DFT results

Calculations on a substitutional platinum dopant neighboring a substitutional tin dopant in diamond cubic Si (charge +1, spin 1/2, about Cs symmetry, nucleus: Pt with 3 Si at 2.34 to 2.35 Å and 1 Sn at 2.59 Å, part of the defect, 2.35 Å from the atom with the most spin) with HSE06 (remark: transition-metal guests' couplings missed their lab check; the orbital term is left out, and may be large) yield a ¹⁹⁵Pt dipolar hyperfine constant A$_{dip}$ (A$_{∥}$ = A$_{iso}$ + 2A_dip) of 273 MHz.